compound; space group; theory; remark; energy of mixing from Rb3CrF6 and Cs3CrF6 in the Fm-3m structure [meV/atom]
CrRb2CsF6; No. 225; LDA+U; doubtful: it includes the strain energy of another functional's geometry; 51.70